Simulation summary

- PbPtSeTe [R3m, rhombohedral]: LDA volume 24.2 Å³/atom